Calculated properties

Pd3Ag2Pb in Cmmm by PET-OMat-S (machine-learned potential) (remark: without LO-TO splitting) -> top optical phonon 167 cm-1
C10H8Br2Cl2N2Pd in P-1, at 1 GPa by HSE06+D3(BJ) (remark: without LO-TO splitting) -> top optical phonon 3257 cm-1
ZrAgZn in P$\bar{6}$2m, +3.6% shear strain between [0001] and [1-100] by BEEF-vdW -> density of states within about 0.2 eV of the Fermi level 0.851 states/eV per atom, energy relative to the unstrained cell 2.618 meV/atom, shear stress 1.308 GPa
AuSbO$_2$ in R$\bar{3}$m, -3% biaxial strain in the (0001) plane, other dimensions held by MACE-MPA-0 (machine-learned potential) -> energy relative to the unstrained cell 14.90 meV/atom, mean in-plane stress, positive in tension -4.891 GPa
gamma-dinickel orthosilicate, +3% biaxial strain in the (001) plane, other dimensions held by DFT (r2SCAN) -> net moment 0.6 μB/atom
MgAg$_2$TeSe$_4$ in Imma, +1% biaxial strain in the (010) plane, other dimensions held by DFT-PBEsol (remark: doubtful: the k-mesh, or the interpolation on it, may be too coarse) -> density of states within about 0.4 eV of the Fermi level 0.349 states/eV per atom
Sn$_2$HfPbO$_6$ in R3 by TM -> mean electron mass 1.67 m_e
Ti$_8$Pb in I4/mmm by PET-MAD-S 1.6 (machine-learned potential) -> bulk modulus 97 GPa